Simulation summary

ordered BaMg0.25Cd0.75 in Im-3m; r2SCAN; crystallographic density D_x 4.87 g/cm^3; decomposition energy ΔE_d (compound minus competing phases) 16 meV per atom; crystal binding energy relative to isolated atoms 1.90 eV per atom; electronic density of states at the Fermi level N(E_F) 0.75 per eV per atom
Ba3CoC3N3 in P63/m; r2SCAN; crystallographic density D_x 4.43 g/cm^3; decomposition energy ΔE_d (compound minus competing phases) -145 meV per atom; crystal binding energy relative to isolated atoms 5.54 eV per atom
Ra2LaTaO6 in I4/m; r2SCAN; heat of formation -3.3 eV per atom
rhombohedral perovskite lanthanum gallium oxide; an optimally tuned hybrid (PBE-based, with a spin-orbit correction); min. direct gap minus E_g (optimally tuned hybrid DFT) 0.11 eV